{"formula": "inward diffusion of O at the Ru/Si-terminated CsCl-type RuSi(110) surface", "case": "O at 1.4 at./nm², from its strongest binding site on the surface to its strongest within 2.15 Å below it", "xc": "RPBE on rescaled rev-vdW-DF2 geometries", "remark": "not checked against measurements", "overall electronic energy barrier (w/o ZPVE) [eV]": 3.43}